Computed values

Compound	Space group	Case	Method	Remark	Relative change in theoretical tensile strength σ_th vs. the pure host [%]
TiN	Fm-3m	ordered alloy with Ta on 1 of 8 Ti sites, neutral Ti7TaN8 cell of symmetry Fm-3m, in tension along [100], other stresses relaxed	PBEsol	not checked against measurements; earlier instabilities weren't tested; the pure host has one before its peak; too small to tell from the k-mesh's error	-0.8